At the HSE06 on r2SCAN+rVV10 geometries level, a free-standing (010) film of 6 cation layers cut from non-polar orthorhombic (Pbcn) Hf0.5Zr0.5O2 (indexed on a 4.9 × 5.7 × 5.2 Å cell, Hf and Zr in alternate planes, with 1 H2O taken up on each face per 26 Å² cell) (remark: not checked against measurements; it may have no barrier to the lower form; sensitive to the arrangement of H; only metastable; the k-mesh can miss a band edge) shows an EA (higher-vacuum-level surface) of 2.15 eV and a lower-vacuum-level-side electron affinity of 1.63 eV.